DFT results

ThCoSi3 [I4mm] / r2SCAN / shear strain at peak stress: 28 % / (001)[100] ideal shear strength: 13.25 GPa
CaNiSi₃ [I4mm, no. 107] / r2SCAN / shear strain at peak stress: 22 % / (001)[100] ideal shear strength: 12.96 GPa
EuGe2-type CaSi₂ / r2SCAN / shear strain at peak stress: 25 % / (001)[100] ideal shear strength: 4.75 GPa
GdTaC₂ [R3̄m, no. 166] / r2SCAN / shear strain at peak stress: 15 % / (001)[100] ideal shear strength: 20.2 GPa
Y₁₅C₁₉ [P4/mnc, no. 128] / r2SCAN / shear strain at peak stress: 25 % / (001)[100] ideal shear strength: 12.79 GPa
CaNd₂Ta₂N₆ [I4/mmm, no. 139] / r2SCAN / shear strain at peak stress: 22 % / (001)[100] ideal shear strength: 9.16 GPa
Cr₅B₃ [I4/mcm, no. 140] / r2SCAN / shear strain at peak stress: 20 % / (001)[100] ideal shear strength: 32.4 GPa
ZrTaC₂ [R3̄m, no. 166] / r2SCAN / shear strain at peak stress: 25 % / (001)[100] ideal shear strength: 36.0 GPa
Ca₅Si₃ [I4/mcm, no. 140] / r2SCAN / shear strain at peak stress: 25 % / (001)[100] ideal shear strength: 4.78 GPa
Zr5Ga2C3 [R-3m] / r2SCAN / shear strain at peak stress: 10 % / (001)[100] ideal shear strength: 6.85 GPa
PaUC₂ [R3̄m, no. 166] / r2SCAN / shear strain at peak stress: 30 % / (001)[100] ideal shear strength: 16.3 GPa
Pr₃Ta₂N₆ [I4/mmm, no. 139] / r2SCAN / shear strain at peak stress: 20 % / (001)[100] ideal shear strength: 12.47 GPa
Cr₅GeB₂ [I4/mcm, no. 140] / r2SCAN / shear strain at peak stress: 20 % / (001)[100] ideal shear strength: 19.6 GPa